Calculated properties

When In on Ge's site next to interstitial Li in diamond-cubic Ge [Fd-3m] (at the measured lattice, charge 0, C3v symmetry, local vibrational mode: the 2nd highest of 2, 2-fold degenerate) is calculated with DFT-PBEsol, the harmonic vibrational frequency (64-site supercell, single k-point) is 337 1/cm. We ran DFT-r2SCAN on C on O's site with added H near the interface of amorphous Al2O3 on β-Ga2O3(-201) (at a depth of 0.8 Å inside the β-Ga2O3, measured from interface 1) (remark: one site in one model; a metastable level in HSE06; the passivant doesn't stay bonded at the defect; the same calculation in HSE06 missed its lab check) and found that its defect transition energy (+2/+1) measured upward from the top of the β-Ga2O3 valence band is 0.65 eV and its defect transition energy (+1/0) measured upward from the top of the β-Ga2O3 valence band is 2.14 eV. When the Si-N cleavage reaction in the SiN_x wet etch by aqueous HF (model cluster SiF3-NHSiF3) (3 added explicit waters, c(etchant) = 1 mol/L, along the associative path) is calculated with PBE0-D3(BJ)/SMD//B3LYP-D4 (remark: this method missed its lab check; in ωB97M-V/SMD it lies below a neighboring minimum, so is no barrier from that side), the Gibbs free energy of TS3 (H transfer) relative to the separated reactants at 25 °C is 8.1 kJ mol⁻¹. We ran harmonic transition-state theory on r²SCAN+rVV10//rev-vdW-DF2 on the reaction NiCl2* + Si* → NiCl* + SiCl* on Si-terminated NiSi2(111) precovered with 15.6 Si per nm² (1.15 nm² cell) (remark: the same calculation in rev-vdW-DF2 missed its lab check on clean surfaces' barriers; an adsorbed state may be short-lived; it may split as it lands; the surface itself rearranges; a lower path, on which other bonds change too, may exist; the path may rise further; only an estimate, as no saddle converged) and found that its lg(k_f/s⁻¹) at 200 °C, site-normalised, unit coverages is 7.9, its lg(k_f/s⁻¹) at 300 °C, site-normalised, unit coverages is 8.7 and its lg(k_f/s⁻¹) at 400 °C, site-normalised, unit coverages is 9.3. When a 3-atom Mg cluster on monolayer MoTe2 (unreacted with the surface) is calculated with r²SCAN+rVV10 (remark: this method missed its lab check; the program warned about an electronic state), the energy of the non-flat (heaped or upright) geometry referenced to the flat-lying geometry is 1.00 eV. When an O atom (bonded to 2 In and 1 Ga; 3.38 Å from the defect) at an O vacancy holding two H (charge +2; as one H on metal and a hydroxyl; the missing O was bonded to 2 In and 1 Ga; nearest metals Ga at 1.9 Å, In at 2.3 Å, In at 2.4 Å, In at 3.4 Å and Ga at 3.5 Å) in non-crystalline In-Ga oxide of metal composition In:Ga = 1:2 is calculated with LAK on r²SCAN geometries (remark: such values missed their lab check; a learned potential made the glass; includes a lasting rearrangement of the glass), the ¹⁷O quadrupolar coupling constant C_Q is 6.03 MHz. We ran DFT-r2SCAN on O at a vacancy of Cu near Cu on Al's site in Cu3Al [Pmmn, No. 59] (a < b setting) (remark: not checked against measurements) and found that its formation energy relative to that of interstitial O next to a vacancy of Al is -0.67 eV. We ran r²SCAN+rVV10 on the reaction SiF4(g) → SiF3* + F* (dissociative adsorption; SiF3 goes to the Si atom and F to the C atom) at an atom of a step's edge and the lower terrace's nearest (bare Si and bare C) on otherwise H-covered 4H-SiC(000-1) with bilayer steps (2.62 nm² cell) (remark: not checked against measurements) and found that its adsorption energy before reaction, E(adsorbed) − E(separated) is -0.32 eV, its reaction energy ΔE, separated reactants → product is -0.59 eV and its product energy referenced to the separated reactants, at the energetically preferred site found is -2.85 eV. When the gas-phase protonolysis TS for Hf(CH3O)2Cl2 + CH3OH → Hf(CH3O)3Cl + HCl (on the S = 0 spin surface) is calculated with ωB97X-D3(BJ), the bond-forming H···Cl distance is 1.34 Å and the BO_Mayer(H–Cl) of the forming bond is 0.82. We ran PW6B95-D3(BJ)//ωB97X-D3(BJ) on the gas-phase oxidative addition W(CO)5 + H2S → WH(SH)(CO)5 (remark: the same calculation in ωB97M-V missed its lab check on transition metals' reaction enthalpies; the path may end in a higher isomer of the product) and found that its heat of reaction ΔH at 298 K is -67.2 kJ mol⁻¹. We ran rev-vdW-DF2 on H absorbed interstitially beneath the Ni-terminated (100) surface of δ-phase Ni2Si (lattice axes b < a < c, H coverage 9.6 nm⁻² (5 atoms per cell), most weakly bound adatom in its most stable site between 2.15 and 4.3 Å deep, other adatoms remaining on the surface) and found that its lowest of the three vibrational frequencies of H (host atoms fixed) is 382 1/cm, its vibrational wavenumber of H in the frozen host (intermediate mode of three) is 769 1/cm and its largest of the three hydrogen vibration frequencies in the rigid-lattice approximation is 1199 1/cm. We ran r²SCAN+rVV10 on layered hexagonal phase of ZnO containing sodium at 4.17% and indium at 4.17% of the cation sites, constrained to stay flat (stress-free, Zn44Na2In2O48 SQS supercell, one configuration) and found that its volume/cation is 22.84 Å^3 and its unit-cell c/a ratio is 1.294. We ran DFT-PBEsol on a single Mg adatom on Si(111), with one H on each top Si atom (remark: the same calculation in r2SCAN+rVV10 missed its lab check on metal adatoms) and found that its ΔE_ads from the free atom (negative = exothermic) is -0.123 eV. We ran DFT-PBEsol on the band of the rock of CH3 bonded to C (the 3rd highest in wavenumber of 4 such; 2 modes per cell) at the reacting site after the step ZnEt2 → ZnEt* + Et* on bare Ru(0001) (1.0 nm² cell) (remark: such values missed their lab check in r2SCAN+rVV10; the product may have lower forms) and found that its intensity-weighted average harmonic wavenumber is 976 1/cm. When Si on Ga's site next to a vacancy of P in zinc-blende GaP [F-43m] (charge 0, atom: Ga with 3 P at 2.40 to 2.55 Å and 1 Ga at 2.77 Å, 1.9 Å from the defect) is calculated with HSE06 ΔSCF on r²SCAN geometries (remark: such values missed their lab check, which had only other elements; one k-point can split like atoms by about 0.3 eV), the Ga 2p BE shift vs. pristine crystal is -0.28 eV. We ran DFT-r2SCAN on the substitutional-interstitial Mn-N pair (Mn on the Ir site) in iridium [Fm-3m, No. 225] (108-site cell, 1.80 Å separation, no common host neighbours, N with 3 Ir neighbours) and found that its shortest nitrogen-iridium distance is 1.91 Å. When the sublimation 1/4 Na4(C8H6F6NO)4(s) → NaC8F6H6NO(g) (C8H6F6NO has SMILES C=CCN=C(C=C([O-])C(F)(F)F)C(F)(F)F) (molecular crystal, space group P21/c, 4 formula units per primitive cell, an ordered model of a disordered crystal) is calculated with rev-vdW-DF2 (remark: this method missed its lab check on differences between like compounds; this functional's sublimation energies depend on the pseudopotentials), the vibrationless sublimation energy Δ_subE at 0 K is 160.6 kJ mol⁻¹ and the subl. enthalpy (298 K, ΔE_static − 2RT approximation) is 155.6 kJ mol⁻¹. We ran r²SCAN ΔSCF on an In atom (neighbours O at 2.06, 2.08, 2.16, 2.22 and 2.27 Å; nearest metal Zn at 2.98 Å) in amorphous In-Ga-Zn-O (In:Ga:Zn = 1:1:4) (sample 6, generated by quenching, no defect introduced) (remark: not checked against measurements; a learned potential made the glass) and found that its In 3d binding energy relative to the average for indium in the defect-free film is -0.08 eV. We ran RPBE on rescaled r²SCAN geometries on He_i diffusion in titanium trialuminide [I4/mmm, No. 139] (remark: not checked against measurements) and found that its migration energy for three-dimensional diffusion excluding zero-point energy is 0.88 eV and its energy barrier to diffusion in 3D with zero-point vibrational energy from r2SCAN is 0.85 eV. When the reaction O-H* + GaCl3 → O-GaCl2* + HCl (first ligand exchange) on α-cristobalite SiO2(101) surface with 4.9 single silanol groups/nm² (slab area 1.63 nm² per cell) is calculated with transition-state theory on rev-vdW-DF2//r²SCAN+rVV10 (remark: r2SCAN+rVV10 missed its lab check on barriers), the base-10 logarithm of the forward reaction rate (s⁻¹ per vacant site) for the gaseous reactant at 1 Torr and 300 °C is 3.9, the base-10 logarithm of the forward reaction rate (s⁻¹ per vacant site) for the gaseous reactant at 1 Torr and 400 °C is 3.4, the base-10 logarithm of the forward reaction rate constant (s⁻¹) from the adsorbed complex at 100 °C is 3.4, the base-10 logarithm of the forward reaction rate constant (s⁻¹) from the adsorbed complex at 200 °C is 5.3, the base-10 logarithm of the forward reaction rate constant (s⁻¹) from the adsorbed complex at 300 °C is 6.5 and the base-10 logarithm of the forward reaction rate constant (s⁻¹) from the adsorbed complex at 400 °C is 7.4. We ran r²SCAN-D4/SMD//B3LYP-D4 on the aqueous cleavage of the Al-N bond of Al(OH)2(H2O)-NH2 (a cluster model of AlN) by HBr (3 further explicit waters, etchant at 1 mol/L, its parts already together, a path on which the metal first binds the new group) (remark: this method missed its lab check; the change with temperature is unreliable; the metal has fewer neighbors than in many solids, so may react far more easily than its film; the metal may hold too few waters; ωB97M-V's barriers on metals are below measured ones) and found that its base-10 logarithm of the per-bond Eyring rate in s⁻¹ at 80 °C and a pre-associated etchant concentration of 1 mol L⁻¹ is 4.1. We ran DFT (LDA) on layered hexagonal phase of AlN containing zinc at 16.7% and silicon at 16.7% of the cation sites, constrained to stay flat (lattice-matched in plane to wurtzite (0001), biaxially strained by +3%, one SQS supercell (Al32Zn8Si8N48)) (remark: the same calculation in HSE06 missed its lab check) and found that its calculated electronic band gap (counting any defect levels) is 2.36 eV. We ran DFT-r2SCAN on Si diffusion via vacancies in molybdenum phosphide [P-6m2, No. 187] (substitutional on the P site, paired with V_P) and found that its Q_B(Si, TS) from Bader charge analysis is -0.17 e, its Si magnetic moment at the saddle point is 0 μ_B, its transition-state relaxation volume is -2.1 Å^3, its closest Si-Mo contact in the saddle-point configuration is 2.48 Å and its closest Si-P contact in the saddle-point configuration is 3.11 Å. We ran RPBE on r²SCAN+rVV10 geometries on a short-circuited TaN(111)/Hf0.5Zr0.5O2(001)/TaN(111) capacitor with a polar Pca2_1 film and Ta-terminated electrodes (8 cation planes thick, ordered alloy, rock-salt TaN strained to fit the film, abrupt single-domain model, polarization counted from cubic fluorite, with 1/2 N added for each outermost cation at its top interface, at the bottom electrode) (remark: the same calculation in r2SCAN+rVV10 missed its lab check; an electrode reconstructed; includes any change in the interface's bonding) and found that its electron barrier change ΔΦ_n upon polarization switching (away from the electrode minus toward it) is -0.70 eV. When a Pca2_1 Hf0.5Zr0.5O2(001) ferroelectric capacitor with RuAl(110) top and bottom electrodes in short circuit (8 cation planes thick, ordered alloy, CsCl-type RuAl strained to fit the film, abrupt single-domain model, polarization counted from cubic fluorite, with 1/2 O removed and 1/2 N added for each outermost cation at its top interface, polarized away from the top interface) is calculated with PBEsol on r²SCAN+rVV10 geometries (remark: not checked against measurements), the out-of-plane electric field in the film (negative when opposite to the polarization) is 0.1 MV/cm. We ran BEEF-vdW on rev-vdW-DF2 geometries on an ordered monolayer of the alcohol C4H10O (R-OH → RO* + ½ H2, R = butyl) on bare Al(111) substrate (molecular coverage 4.84 nm⁻², 1 per periodic cell) (remark: not checked against measurements; a thicker slab binds a little more weakly) and found that its reaction energy per molecule relative to the uncoated surface and gas-phase molecules (negative = favorable) is -1.13 eV. When the band of the N-C stretch of CH2 bonded to C and N (mixed with the N-C stretch of CH3 bonded to N; the higher in wavenumber of 2 such; 3 modes per cell) at the reacting site after the step Si-H* + Hf(NEtMe)4 → Si-Hf(NEtMe)3* + HNEtMe on hydrogen-covered (100) face of Si0.5Ge0.5 (2×1 phase, one H bound to each dimer atom) (supercell cross-section 1.2 nm²) is calculated with r²SCAN+rVV10 (remark: not checked against measurements; one random arrangement of the alloy; the product may have lower forms), the IR intensity per cell from the dynamic dipole normal to the surface is 22 km/mol. When a free-standing 1.24 nm thick (111) film of TiSi2 [Fddd] (with a the shortest axis and c the longest, 20 atomic layers, both faces Si-terminated and cut 0.28 Å above the next Si layer, with 4.4 H atoms/nm² adsorbed in an ordered layer on the top face, 300 K, current along [10-1]) is calculated with PBEsol on rescaled r²SCAN geometries (remark: not checked against measurements; for the clean film: partly reconstructed from the ideal cut), the ballistic conductance relative to the clean film along the same crystal direction is 0.895. When a complex of a substitutional Al impurity at the In site and a substitutional W impurity at the In site in bixbyite indium oxide (charge state +3, C1 symmetry) is calculated with RPBE at r²SCAN's lattice, the shortest Al–O bond length at the defect is 1.825 Å. When a complex of a substitutional Si impurity at the B site and a vacant B site in zinc-blende boron nitride (charge -1, spin 1/2, about Cs symmetry, nucleus: N with 4 B at 1.56 to 1.59 Å, 2.43 Å from the atom with the most spin) is calculated with DFT-HSE06, the ¹⁴N isotropic hyperfine coupling constant is 8.81 MHz, the dipolar hyperfine coupling T of ¹⁴N (A∥ = A_iso + 2T) is 2.71 MHz, the ¹⁴N quadrupole coupling constant e²qQ/h is 0.14 MHz, the electric field gradient asymmetry parameter is 0.08, the Voronoi spin population of the atom is 0.042 electrons and the atomic s spin population ρ_s (PAW sphere) is 0.004 electrons. When CF3 adsorbed on hydroxylated anatase TiO2(001) with 4.7 × 10¹⁴ terminal OH per cm² (coverage 0.78 per nm², reacted: split into COF2 (with O from the surface, unbound) and F (on Ti), 1 C-F bond opened) is calculated with HSE06-D3//r²SCAN+rVV10 (remark: not checked against measurements; electrons probably enter the slab's conduction band, so it's sensitive to the cell and method; the real surface's reconstruction is left out; other products may be lower), the adsorption energy of the reacted state relative to the gas-phase molecule (negative if exothermic) is -2.02 eV. We ran G0W0@ωB97X-D3(BJ)//ωB97X-D3(BJ) on gaseous MoO2(NH2)2 (name: diamidodioxomolybdenum) (remark: not checked against measurements) and found that its negative of the energy of occupied level 7 relative to vacuum, counted from the highest, degenerate levels grouped is 13.7 eV, its negative of the energy of occupied level 8 relative to vacuum, counted from the highest, degenerate levels grouped is 13.7 eV, its negative of the energy of occupied level 9 relative to vacuum, counted from the highest, degenerate levels grouped is 14.9 eV, its negative of the energy of occupied level 10 relative to vacuum, counted from the highest, degenerate levels grouped is 17.3 eV, its negative of the energy of occupied level 11 relative to vacuum, counted from the highest, degenerate levels grouped is 26.7 eV and its negative of the energy of occupied level 12 relative to vacuum, counted from the highest, degenerate levels grouped is 27.8 eV.